formula  space group  system  theory  average nearest-neighbour interatomic distance [Å]  minimum distance from Rb to its nearest neighbors [Å]  maximum distance from Rb to its first-shell neighbors [Å]
K3Rb2Cl5  C2/m  +2.4% biaxial strain in the (010) plane, other dimensions held  PBEsol  3.279  3.340  3.444